DFT results

According to transition-state theory on r2SCAN+rVV10, the reaction O-H* + Ti(NMe2)4 → O-Ti(NMe2)3* + HNMe2 (Ti(NMe2)4 = tetrakis(dimethylamido)titanium) on methylated amorphous SiO2 (a model of SiOCH), with 2.8 Si-CH3 and 1.4 OH per nm² (1.45 nm² cell, gas at 10 Pa) (remark: this method missed its lab check on sticking probabilities; an upper limit; no saddle was found; one patch of a glass that a learned potential made; the slab may have a lower form) has a log10 of the net rate per site in s⁻¹, ignoring competing reactions (150 °C) of 4.2, a log10 of the net rate per site in s⁻¹, ignoring competing reactions (250 °C) of 4.2, a log10 of the net rate per site in s⁻¹, ignoring competing reactions (350 °C) of 4.1 and a log10 of the net rate per site in s⁻¹, ignoring competing reactions (450 °C) of 4.1.
At the DD-RSH-CAM level, interstitial Si (Si_i) in cubic cadmium sulfide [F-43m] (remark: the guest may have taken a host atom's site) shows a distance from the Si atom to its nearest neighbour, S (charge +4) of 2.15 Å and a distance from the Si atom to its nearest neighbour, S (charge +2) of 2.19 Å.
At the PBEsol ΔSCF on r2SCAN+rVV10 geometries level, a surface Ru atom (bonded to 9 Ru, and to Cl of the adsorbate; 1.2 Å below the adsorbate-free surface's top heavy atom; one of 4 alike) beside reacted MoCl5 (split into Cl4Mo (on Ru) and Cl (on Ru)) on 0.25 ML O(hcp)/Ru(0001)-(2×2) (surface coverage 0.99 nm⁻²) (remark: its lab check passed, but had no case like this; other products may be lower) shows a core-level Ru 3d5/2 binding energy (from the Fermi level, calibrated to one measured line) of 279.64 eV and a core-level Ru 3d5/2 binding-energy shift (relative to the substrate's own line) of -0.35 eV.
According to DFT-PBEsol, an isolated Ge adatom on single-layer MoS2 (remark: not checked against measurements; functionals disagree on its spin) has an adsorption energy from the free atom (negative if bound) of -1.444 eV.
At the transition-state theory with Eckart tunneling on ωB97M-V//ωB97X-D3(BJ) level, the gas-phase reaction Si(CH3)2(N(CH3)2)2 + B(OH)(OSiH3)2 → Si(CH3)2(N(CH3)2)(OB(OSiH3)2) + HN(CH3)2 (second reactant: a molecular model of boron's hydroxyl; surface modeled: silica) (remark: not checked against measurements; part of the path wasn't followed, so the barrier may be higher) shows a log10 of the reaction probability per collision (100 °C, high-pressure limit) of -13.0, a log10 of the reaction probability per collision (200 °C, high-pressure limit) of -11.8, a log10 of the reaction probability per collision (300 °C, high-pressure limit) of -11.0 and a log10 of the reaction probability per collision (400 °C, high-pressure limit) of -10.4.
According to PBE0-D3(BJ), the gas-phase reaction CoF → Co + F has a Co-F distance to the leaving ligand in the reactant of 1.735 Å, a total Wiberg-Mayer bond order to the leaving ligand of 0.60, a relaxed force constant of the bond that breaks of 375 N/m, a Bader charge on the leaving ligand in the reactant of -0.69 e and an electronic dissociation energy to unrelaxed fragments of 416 kJ/mol.
At the r2SCAN ΔSCF on r2SCAN+rVV10 geometries level, a Ti atom (bonded to 4 Cl, and to Co and 2 Si of the surface) of intact adsorbed TiCl4 on bare CoSi2(111) slab whose topmost trilayer is Si–Co–Si (surface coverage 0.91 nm⁻²) (remark: not checked against measurements; at best metastable, as a reacted form is lower; less sure for a transition metal in a compound) shows a core-level Ti 2p3/2 binding-energy shift (relative to Ti bonded to 4 Cl in gaseous TiCl4, after adding the adsorbate-free surface's work function) of -4.34 eV, an initial-state part of the Ti 2p3/2 shift (relative to Ti bonded to 4 Cl in gaseous TiCl4, after adding the adsorbate-free surface's work function) of -0.71 eV and a final-state (screening) part of the Ti 2p3/2 shift (relative to Ti bonded to 4 Cl in gaseous TiCl4, after adding the adsorbate-free surface's work function) of -3.63 eV.
At the detailed balance with unit sticking on r2SCAN+rVV10//rev-vdW-DF2 level, SiF2 adsorbed on Si-terminated PtSi(011) (axes b < a < c) (remark: the same calculation in rev-vdW-DF2 missed its lab check on binding energies) shows a log10 of the desorption rate constant in s⁻¹ (200 °C) of -6.5, a log10 of the desorption rate constant in s⁻¹ (300 °C) of -2.4 and a log10 of the desorption rate constant in s⁻¹ (400 °C) of 0.4.
According to harmonic transition-state theory on r2SCAN+rVV10//rev-vdW-DF2, the reaction SiH2F* → SiH2* + F* on Si-terminated hexagonal MoSi2(10-11) (remark: the same calculation in rev-vdW-DF2 missed its lab check on barriers; the surface itself rearranges; a pose with a barely broken bond is lower; further bonds break past the saddle) has a log10 of the forward rate constant in s⁻¹ (200 °C) of 12.0, a log10 of the forward rate constant in s⁻¹ (300 °C) of 12.0 and a log10 of the forward rate constant in s⁻¹ (400 °C) of 12.1.
At the PBEsol ΔSCF on r2SCAN+rVV10 geometries level, an N atom (bonded to N, and to Rh of the surface) of intact adsorbed N2 on bare Rh(111) (coverage 1.01 per nm²) shows a core-level N 1s binding energy (from the Fermi level, calibrated to one measured line) of 400.47 eV.
At the r2SCAN with spin–orbit coupling + Boltzmann transport with a constant mean free path level, YNiAl [P-62m] (crystal structure from r2SCAN) (remark: not checked against measurements) shows a transverse orbital magnetoresistance Δρ/ρ (averaged over three axes, with field times mean free path at 100 T nm) of 2.2 %, a transverse orbital magnetoresistance Δρ/ρ (averaged over three axes, with field times mean free path at 1000 T nm) of 56 %, a longitudinal orbital magnetoresistance Δρ/ρ (averaged over three axes, with field times mean free path at 100 T nm) of 1.2 % and a longitudinal orbital magnetoresistance Δρ/ρ (averaged over three axes, with field times mean free path at 1000 T nm) of 26 %.
According to DFT-HSE06, a Mg substitutional on Ga (Mg_Ga) in alpha-gallium oxide (net charge -1 e) has an on-site force constant of Mg (softest direction) of 11.0 eV/Å², an on-site force constant of Mg (intermediate direction) of 13.8 eV/Å² and an on-site force constant of Mg (stiffest direction) of 13.8 eV/Å².
At the DD-PBE0 level, an interstitial N2 molecule in amorphous Ga-Zn oxide (Ga:Zn = 1:1) (at a site beside a void where it rests at charge 0 as an N2 molecule, with N bonded to no metal, and N bonded to no metal, Fermi level at the conduction band minimum, against N2 gas) (remark: a learned potential made the glass; not checked against measurements; without dispersion; one site in one model) shows a formation energy (charge 0) of 1.39 eV.
According to PBEsol ΔSCF on r2SCAN geometries, a defect pair of a Zn substitutional on Al and an O vacancy defect (Zn_Al–v_O) in sapphire (alumina) (charge +1, atom: O with 3 Al at 1.80 to 1.97 Å and 1 Zn at 2.10 Å, 2.1 Å from the defect) (remark: such values missed their lab check) has a core-level O 1s binding-energy shift (relative to the perfect crystal) of 0.09 eV.
At the PBE0-D3(BJ)//ωB97X-D3(BJ) level, dissociative ionization of gaseous SeHF into SeF + H⁺ + 2 e⁻ by electron impact (remark: not checked against measurements) shows a thermochemical threshold energy at 0 K of 16.62 eV.
At the r2SCAN+rVV10//rev-vdW-DF2 level, Al(C2H5)3 adsorbed on Al/Sc-terminated Al3Sc(111) precovered with 6.9 Cl per nm² (1.16 nm² cell) (remark: the same calculation in rev-vdW-DF2 missed its lab check on clean surfaces; it binds differently on the clean surface) shows a change in adsorption energy from the clean surface (positive if weaker) of 0.64 eV.
According to rev-vdW-DF2, the reaction C2* → 2 C* on Si-terminated TiSi(210) (axes b < c < a) (remark: this method missed its lab check; the surface itself rearranges; only an estimate, as no saddle converged) has an activation barrier from the adsorbed reactant of 1.54 eV.
According to B2GP-PLYP-D3(BJ)//ωB97X-D3(BJ), the gas-phase dissociative electron attachment e⁻ + ZrCp2Cl → ZrCp2 + Cl⁻ (remark: not checked against measurements) has a thermochemical threshold energy at 0 K of 1.82 eV.
According to HISS, absorbed moisture (a single H2O, molecular or as two -OH groups) in amorphous indium-gallium-zinc oxide with a metal atom ratio of 2:1:1 (remark: a learned potential made the glass; not checked against measurements, and a related check on crystals missed) has a standard deviation over sites beside voids of the energy as two hydroxyls less that as the whole molecule of 0.29 eV.
At the PBEsol on r2SCAN+rVV10 geometries level, a cubic MgO (110) slab model (rock salt, Fm-3m, 10 cation layers, no substrate) (2×2 in-plane cell, uptake of 2 HCl per face per 50 Å²) (remark: not checked against measurements) shows a surface energy (mean of both faces, relative to the crystal and free HCl at 0 K) of 0.5 J/m2, an energy relative to the bulk rock salt (Fm-3m) phase and free HCl at 0 K of 83.9 meV per cation and an energy change from the bare film (per HCl taken up, negative if favorable) of -2.820 eV.
According to r2SCAN on r2SCAN+rVV10 geometries, a C atom (in CH3; bonded to 3 H, and to Ga of the surface) of reacted GaMe3 (split into C2H6Ga (on O) and CH3 (on Ga)) on amorphous InGaZnO4 with 6.9 OH groups/nm² (surface coverage 0.86 nm⁻²) (remark: one small patch, and a learned potential made the glass; the surface is metastable, as it has a lower form; other products may be lower) has a Bader charge of C (ground state) of -0.38 e, a Bader charge of C (with the core hole, counting its charge) of -1.24 e and an adsorbate's gain of Bader electrons with the core hole (which overstates the charge transfer) of 0.37.
According to DFT-PBEsol, La-doped, O-deficient tetragonal ZrO2 (P42/nmc) with La on 18.8% of cation sites and compensating vacancies on 4.69% of O sites (0 GPa, Zr26La6O61 quasirandom supercell, single configuration) (remark: the same calculation in r2SCAN+rVV10 missed its lab check; the tetragonal cell is distorted, and is tetragonal only on average; nearer to cubic than to tetragonal) has an energy relative to the monoclinic phase of -88.0 meV per formula unit.
As measured, RuGa (Pm-3m) has a = 3.01 Å (CsCl type). According to DFT-PBEsol, B2 RuGa [Pm-3m] has a lattice constant a of 2.990 Å.
At the RPBE//rev-vdW-DF2 level, CH3 ligand loss (Al(Me-amd)(CH3)* → Al(Me-amd)* + CH3*) on IrAl(110) with mixed Al/Ir termination (Me-amd: N,N'-dimethylacetamidinate) (remark: this method puts whole depositions too far uphill) shows a reaction energy (each species adsorbed separately) of -0.51 eV.